InAlSb2 [P63mc] | r²SCAN+D3(BJ) | crystal density: 5.420 g/cm3 | average nearest-neighbor distance: 2.705 Å | unit-cell edge length a: 4.344 Å | unit-cell edge length c: 14.45 Å | ⟨d_NN⟩ (In site, 3-fold coordination): 2.806 Å